Crystal	System	Method	Remark	log10 of the reactive sticking coefficient at 300 °C, neglecting site blocking by the layer
loss of one H atom from adsorbed CH3CH(CH3)OH to the Mo(110) surface, leaving CH3CH(CH3)O* and H*, at an iodine precoverage of 5.3 atoms per nm²	1.12 nm² surface supercell	harmonic transition-state theory on r²SCAN+rVV10//rev-vdW-DF2	the same calculation in rev-vdW-DF2 missed its lab check on clean surfaces' barriers; any barrier to entering the layer is left out; may be too fast, as any rise to the separated fragments isn't counted	-0.3